## Ta (tantalum) (space group Im-3m, #229), Re replacing Ta at a ⟨100⟩ dislocation of edge character, b = ⟨100⟩, line direction ⟨011⟩, slip plane (011), defect spacing of 9.3 Å along the line
PBEsol results
d_NN(Re) in the bulk: 2.78 angstrom
Löwdin atomic charge on Re (bulk): 0.18 e

## amorphous Ga-Zn-O with Ga:Zn = 1:1, Zn atom (neighbours O at 1.90, 1.95 and 2.05 Å; nearest metal Zn at 2.85 Å; 2.08 Å from the defect) with the most spin in its sphere at an O vacancy holding one H (charge 0; as H on metal; the missing O was bonded to 1 Ga and 2 Zn; nearest metals Ga at 1.7 Å, Zn at 2.0 Å, Zn at 2.1 Å, Ga at 2.9 Å and Zn at 3.3 Å)
HSE06 on r2SCAN geometries results
remark: not checked against measurements; a learned potential made the glass; it may ionize in a larger cell; the isotropic part lacks core polarization; this form is never the stable one in HSE06
contact hyperfine coupling to the Zn-67 nucleus: 529 MHz
principal value of A(⁶⁷Zn) with the smallest magnitude: 517 MHz
⁶⁷Zn hyperfine principal value (intermediate in magnitude): 518 MHz
⁶⁷Zn hyperfine coupling A_zz (largest-magnitude principal value): 553 MHz

## m-hafnium oxide, defect pair of titanium on the hafnium site and the nitrogen interstitial, 0 charge state, S = 1/2, symmetry close to C1
DD-PBE0 on HSE06 geometries results
remark: this charge is never the stable one
net unpaired spin on all hafnium atoms combined: 0.03 electrons
net unpaired spin on all nitrogen atoms combined: 0.55 electrons
net unpaired spin on all oxygen atoms combined: 0.46 electrons
net unpaired spin on all titanium atoms combined: -0.04 electrons

## amorphous In-Zn-O with In:Zn = 1:2, Zn atom (bonded to 4 O; 3.57 Å from the defect) at an O vacancy holding one H (charge +1; as H on metal; the missing O was bonded to 1 In and 3 Zn; nearest metals Zn at 1.7 Å, In at 1.9 Å, Zn at 2.2 Å, Zn at 2.7 Å and In at 3.3 Å)
r²SCAN results
remark: such values missed their lab check; a learned potential made the glass
⁶⁷Zn quadrupole coupling constant (C_Q): -18.4 MHz
asymmetry parameter η of the electric field gradient tensor: 0.05

## an O vacancy holding one H in amorphous In-La oxide (In:La = 5:1)
HSE06 results
remark: a learned potential made the glass; not checked against measurements; the RPA puts such levels lower in energy; some of its traps are shallow in r2SCAN, and may ionise in a larger cell
standard deviation of the (+1/-1) charge transition level over sites: 0.37 eV
σ of ε(+1/-1) over sites, after any downhill hop at each charge: 0.25 eV

## InAs (indium arsenide), bismuth on the arsenic site, charge q = 0, n_def = 1×10²⁰ cm⁻³
r2SCAN + T-matrix and Boltzmann transport results
remark: this method missed its lab check; the host's gap nearly or wholly closes in this functional
mean phonon-defect scattering rate at 0.5 THz (force-constant perturbation only): 0.017 ns⁻¹
mean phonon-defect scattering rate at 1 THz (force-constant perturbation only): 0.83 ns⁻¹
mean phonon-defect scattering rate at 1.5 THz (force-constant perturbation only): 42 ns⁻¹
mean phonon-defect scattering rate at 2 THz (force-constant perturbation only): 21 ns⁻¹

## protonolysis reaction AlF3 + (CH3)3CNH2 → Al((CH3)3CNH)F2 + HF in the gas phase
ωB97M-V//ωB97X-D3(BJ) results
reaction enthalpy ΔH_r (298 K): 75.7 kJ/mol
molar Gibbs energy change on reaction at 100 °C and a pressure of 1 bar: 83.1 kJ/mol
molar Gibbs energy change on reaction at 200 °C and a pressure of 1 bar: 85.6 kJ/mol
molar Gibbs energy change on reaction at 300 °C and a pressure of 1 bar: 88.0 kJ/mol
molar Gibbs energy change on reaction at 400 °C and a pressure of 1 bar: 90.4 kJ/mol

## amorphous Ga-Zn-O with Ga:Zn = 1:5, O atom (bonded to 1 Ga and 2 Zn; 3.04 Å from the defect) at an O vacancy holding one H (charge -1; as H on metal; the missing O was bonded to 4 Zn; nearest metals Zn at 1.9 Å, Zn at 2.0 Å, Zn at 2.1 Å, Zn at 2.2 Å and Zn at 3.4 Å)
LAK on r2SCAN geometries results
remark: such values missed their lab check; a learned potential made the glass; it may ionize in a larger cell; metals trap two of the electrons, and in HSE06 such forms are almost never as stable as charge +1
C_Q(¹⁷O): 5.07 MHz